First-principles data

DFT-r2SCAN predicts that double perovskite NbCoSr<sub>2</sub>O<sub>6</sub> (No. 225) (remark: doubtful) has a computed smallest direct gap of 1.497 eV. r2SCAN+rVV10 gives Nb<sub>9</sub>AsO<sub>25</sub> (No. 85) (uniaxial ε_[110] = +3%, ε<sub>⊥</sub> = 0) (remark: doubtful) a mean electron mass of 1.25 m_e. r2SCAN+rVV10+SOC predicts that Al<sub>4</sub>Pd<sub>2</sub>CaSrSi<sub>2</sub> (No. 5) ((100) in-plane biaxial strain of -1.2%) has a density of states within about 0.2 eV of the Fermi level of 0.264 states/eV per atom. r2SCAN-L predicts that K4HClBr2 (P2/m) has a computed band gap of 4.3 eV. DFT-r2SCAN gives MgAs2 (Cmce) (on the lattice of MgP2) a mean distance to the nearest neighbour of 2.453 Å and a mean distance from the As site to its 2 nearest neighbours of 2.363 Å. N12-SX predicts that TiZrBaO<sub>5</sub> (No. 15) (same cell size and shape as BaZrGeO<sub>5</sub>) has a computed smallest direct gap of 5.330 eV and a median energy of the optical transitions of 9.831 eV. rMGGAC gives Pb<sub>3</sub>CdSSe<sub>3</sub> (No. 71) (ordered, space group Imm2, 42% unlike pairs) (remark: doubtful) a mean electron mass of 0.28 m_e. DFT-PBEsol predicts that ordered Rb<sub>0.5</sub>Li<sub>1.5</sub>S (No. 12) ((100) in-plane biaxial strain of +0.75%) has an energy relative to the unstrained cell of 0.199 meV/atom and a mean in-plane stress, positive in tension of 0.360 GPa. DFT-r2SCAN predicts that BiCu<sub>2</sub>YO<sub>2</sub>Se<sub>2</sub> (No. 35) (at 5 gigapascals) has a volume of 16 Å³/atom. DFT-PBEsol predicts that PdIr<sub>5</sub> (No. 123) (same cell size and shape as Pt<sub>5</sub>Pd) has a density of states within about 0.2 eV of the Fermi level of 1.153 states/eV per atom, a shear modulus (Hill average) of 154.1 GPa, a Young's modulus (Hill average) of 384.4 GPa, an elastic constant C11 of 483.4 GPa, an elastic constant C12 of 128.9 GPa and an elastic constant C13 of 164.3 GPa. RPA@r2SCAN gives AlBN<sub>2</sub> (No. 187) an energy of formation of -0.5 eV/atom. DFT (LDA) predicts that TaMo2 (P63/mmc) (remark: doubtful: it includes the strain energy of another functional's geometry) has an energy of formation of 0.1 eV/atom. DFT-r2SCAN gives Zn<sub>2</sub>HgCdTe<sub>4</sub> (No. 8) ((001) in-plane biaxial strain of -1%) a longest distance from Cd to its first shell of neighbours of 2.812 Å and a strain normal to the (001) plane of 1.074 %. SOGGA gives GaAl<sub>2</sub>Fe<sub>9</sub> (No. 12) (chemically ordered, C2/m) (remark: doubtful: it includes the strain energy of another functional's geometry) an energy of formation of -0.2 eV/atom. EAM (force field) gives AgNi<sub>3</sub>Co<sub>4</sub> (No. 10) a volume of 12 Å³/atom. r2SCAN+D4 gives C<sub>14</sub>H<sub>12</sub>O<sub>8</sub>S<sub>4</sub> (No. 2) (uniaxial [001] strain of +0.5%) a mean electron mass of 3.17 m_e. DFT-r2SCAN gives C12H12Cl4AgN2 (P-1) (lattice parameters set to C12H12Cl4CuN2 values) (remark: doubtful: a missing or small moment may come from starting with too little spin, or none) a computed band gap of 0.0 eV. EV93 predicts that RhLiCs<sub>2</sub>F<sub>6</sub> (No. 164) (uniaxial [11-20] strain of -1%) has a computed smallest direct gap of 2.519 eV. DFT-HSE06 predicts that lanthanum cobaltite (No. 74) (remark: doubtful) has a computed band gap of 2.6 eV. In the lab, LaCoO3 (R-3c) shows a band gap of 0.3 eV. SCAN predicts that AlK<sub>3</sub>P<sub>2</sub> (No. 15) has a mean electron mass of 0.34 m_e. MACE-MPA-0 (machine-learned potential) predicts that AlNbTi<sub>2</sub> (No. 123) has a volume of 17 Å³/atom. DFT-PBEsol predicts that UAuCu4 (F-43m) (remark: not the ground state) has a volume of 14 Å³/atom. HSE12s gives TaHfGe (No. 139) a volume of 18 Å³/atom. DFT-HSE06 gives YLa<sub>6</sub>Se<sub>8</sub> (No. 225) a Poisson's ratio (Hill average) of 0.265, a longitudinal speed of sound in a polycrystal of 4.366 km/s, a transverse speed of sound in a polycrystal of 2.469 km/s and an elastic Debye temperature of 264.5 K. WC predicts that CuLaSb<sub>2</sub>O<sub>7</sub>Cl (No. 123) (at 12 gigapascals) has a computed band gap of 0.0 eV. DFT-PBEsol predicts that PbMgRbCs (No. 40) has a density of states within about 0.2 eV of the Fermi level of 0.449 states/eV per atom. GAM predicts that V<sub>3</sub>Se<sub>4</sub>Te<sub>2</sub> (No. 156) (ferromagnetic configuration) has a density of states within about 0.4 eV of the Fermi level of 0.559 states/eV per atom, a spin polarisation near the Fermi level of -21.59 % and a largest spin moment on one atom of 1.187 μB. WC gives tetragonal potassium niobate (remark: doubtful: the cells may differ in a second way, such as a distortion that only some of them made, so their differences needn't come from the stated change) a mean electron mass of 0.40 m_e. rev-vdW-DF2 predicts that TaSn2S2Se4 (C2/m) (+1.5% shear strain between [010] and [100]) has a computed band gap of 0.0 eV. DFT-HSE06 predicts that Pb<sub>2</sub>Mn (No. 140) (remark: not the ground state) has a computed band gap of 0.0 eV. PET-OMat-S (machine-learned potential) gives Co8NiIr (P3m1) a volume of 11 Å³/atom. DFT-HSE06 gives Ni<sub>5</sub>Ba<sub>6</sub>O<sub>15</sub> (No. 155) ((10-10) in-plane biaxial strain of +2%) a computed band gap of 2.4 eV.